Computed values

We ran harmonic transition-state theory on r2SCAN+rVV10//rev-vdW-DF2 on cyclo[C(O)CHCHCHCHCHCHCH]* → cyclo[C(O)CCHCHCHCHCHCH]* + H* on Cu(111) (remark: the same calculation in rev-vdW-DF2 missed its lab check on barriers) and found that its log10 of the forward rate constant in s⁻¹ (200 °C) is -0.6, its log10 of the forward rate constant in s⁻¹ (300 °C) is 1.9, its log10 of the forward rate constant in s⁻¹ (400 °C) is 3.6 and its log10 of the backward rate constant in s⁻¹ (300 °C, per site at unit coverages) is 7.7. We ran rev-vdW-DF2 on r2SCAN+rVV10 geometries on the reaction Si-O + HF → Si-F + H-O of one molecule with one Si-O bond in low-density amorphous SiO₂ (for one 1.63 Å Si–O bond selected for low product energy, attacked Si coordinated by 4 O, leaving O by 2 Si, Si–O–Si angle 160°) (remark: not checked against measurements; the glass is a bond-switching model) and found that its energy of the molecule beside the bond before it reacts (relative to the free gas and the empty glass) is -0.39 eV. When the reaction CH3O* → HCHO* + H* on Mo/Si-terminated tetragonal MoSi2(110) is calculated with RPBE//rev-vdW-DF2, the activation barrier from the adsorbed reactant is 1.18 eV. When the gas-phase DEA reaction AlCl₂Br + e⁻ → AlCl₂ + Br⁻ is calculated with B2GP-PLYP-D3(BJ)//ωB97X-D3(BJ) (remark: not checked against measurements), the thermochemical threshold energy at 0 K is 0.96 eV. We ran HSE06 on r2SCAN geometries on an O atom (bonded to 4 In; 3.21 Å from the defect) at interstitial H (charge +1; as a hydroxyl; nearest metals In at 2.6 Å, In at 2.6 Å, In at 2.7 Å, In at 3.2 Å and In at 3.5 Å) in amorphous In-Ga-Zn oxide (In:Ga:Zn = 4:1:1) (remark: such values missed their lab check; a learned potential made the glass; the structure isn't a minimum in HSE06) and found that its quadrupole coupling C_Q of ¹⁷O is -1.96 MHz. When Br in place of one Ni atom 2.0 Å below the ferromagnetic Ni(111) surface is calculated with rev-vdW-DF2 (remark: this method missed its lab check on pure metals), the substitution energy (Br taken from gaseous HBr minus ½ H2, Ni returned to ferromagnetic solid Ni) is 2.70 eV and the segregation energy (from the like site 4.0 Å deep, negative if this site is favored) is 0.04 eV. We ran r2SCAN with HSE06 band edges + a polaron self-interaction correction on a H dopant on an O site in monoclinic hafnium oxide (Wyckoff position 4e, coordinated by 3 Hf and 1 O at an average distance of 2.19 Å) (remark: a charge may not be stable; this method missed its lab check on levels) and found that its zero phonon line (hole capture at charge 0) is 5.02 eV, its relaxation energy (hole capture at charge 0) is 0.89 eV, its mean phonon energy (hole capture at charge 0) is 64 meV, its lower bound on the Huang Rhys factor (hole capture at charge 0) is 13.9, its classical barrier to nonradiative capture (hole capture at charge 0) is 4.82 eV and its emission width at 300 K (hole capture at charge 0) is 0.61 eV. We ran HSE06-D3(BJ)//r2SCAN+rVV10 on the reaction O-H* + Hf(NMe2)4 → O-Hf(NMe2)3* + HNMe2 (Hf(NMe2)4 = tetrakis(dimethylamido)hafnium) at a full inhibitor layer of bis(dimethylamino)dimethylsilane (bound by SiMe2(NMe2)2 + 2 H* → SiC4H13N* + C2H7N; 2.0 per nm²), less one molecule per cell, on amorphous WO3 with 4.1 OH per nm² (a model of tungsten's native oxide) (1.46 nm² cell) (remark: not checked against measurements; one patch of a glass that a learned potential made) and found that its reaction energy (from the separated reactants to the adsorbed products) is -1.28 eV and its reaction energy (from the separated reactants to the separated products) is -1.80 eV.